First-principles data

Calculations on an interstitial hydrogen atom next to a gallium-on-arsenic antisite in zinc-blende gallium(III) arsenide (space group F-43m) (charge 0, spin 1/2, about Cs symmetry, nucleus: As with 4 Ga at 2.44 to 2.47 Å, 3.95 Å from the atom with the most spin, mean of 2 alike) with DD-PBE0 on HSE06 geometries (remark: the isotropic part lacks core polarization) yield an isotropic part of the ⁷⁵As hyperfine interaction of 25.6 MHz and a ⁷⁵As anisotropic hyperfine constant b (A∥ = a + 2b) of 13.9 MHz.